DFT results

| Crystal | Symmetry | Case | Functional | Remark | Result |
|---|---|---|---|---|---|
| Na8UO6 | R-3 | at 600 K | r2SCAN+rVV10 | - | median free path of the heat carriers 23 nm; median group velocity of heat-carrying phonons 2.8 km s⁻¹; median lifetime of heat-carrying phonons 5.9 ps |
| Ni2SrF8 | #5 | - | r2SCAN+U | - | calculated band gap of the nonpolar reference structure 0.92 eV |
| Mg3ZnS4 | P-43m | holes | r2SCAN + spin-orbit coupling | - | maximum PF/τ at 300 K 24 ×10¹⁰ W/(m K² s); maximum PF/τ at 600 K 62 ×10¹⁰ W/(m K² s); maximum PF/τ at 900 K 87 ×10¹⁰ W/(m K² s) |
| LaInTeO6 | P312 | - | r2SCAN meta-GGA | signs depend on the cell's orientation | piezoelectric stress constant (e14) -0.14 C m⁻²; piezoelectric stress constant (e22) 0.31 C m⁻² |